Simulation summary

At the AK13 level, monoclinic AlBiO3 (space group Cm, monoclinic) shows a calculated energy band gap of 3.38 eV.
According to HSE06, Ba2SeTe (space group R-3m) has a calculated energy band gap of 2.34 eV.
According to AM05, WC-type hafnium monosulfide (space group P-6m2, hexagonal) has a calculated energy band gap of 0.00 eV.
At the HSE06 level, monoclinic AgCrSe4 (space group P2/m, monoclinic) (remark: doubtful) shows a calculated energy band gap of 0.26 eV.
At the PBE0 level, monoclinic Ga3InP3Sb (space group Pm, monoclinic) (+4.5% shear strain between [010] and [100]) shows a calculated energy band gap of 1.18 eV.
At the GGA-PBEsol level, rhombohedral RbSbTe2 (space group R3m, rhombohedral) (on the lattice of KSbTe2) shows a calculated energy band gap of 0.61 eV.
At the GW (G0W0@HSE06) level, orthorhombic LiSiNO (space group Pmmn, orthorhombic) (on the lattice of LiTiNO) shows a calculated energy band gap of 5.08 eV.
At the HSE06 level, PtPdNi2Si2 (space group P4mm) (-1.6% uniaxial strain along [001]) shows a calculated energy band gap of 0.00 eV.